{"compound": "TiPtSO3", "space_group": "Cm", "method": "r2SCAN meta-GGA", "mean distance from O to its 3 nearest neighbours [Å]": 2.030, "mean distance from S to its 3 nearest neighbours [Å]": 2.350}
{"compound": "Ni5S5O3", "space_group": "Cm", "method": "r2SCAN meta-GGA", "mean distance from O to its 3 nearest neighbours [Å]": 1.931, "mean distance from S to its 3 nearest neighbours [Å]": 2.231}
{"compound": "ordered Hf0.5ZrTi0.5S3O", "space_group": "C2", "method": "HSE06 hybrid DFT", "mean distance from O to its 3 nearest neighbours [Å]": 2.316, "mean distance from S to its 3 nearest neighbours [Å]": 2.516}